DFT results

cubic BP (boron monophosphide) (space group F-43m), undissociated screw dislocation, Burgers vector 1/2⟨110⟩, line along ⟨110⟩, core structure: shuffle set, in the middle of a six-membered ring, dipole array with cores 16 Å apart by r²SCAN (remark: not checked against measurements) -> shortest B-P bond (at the core) 1.86 Å, longest B-P bond (at the core) 2.22 Å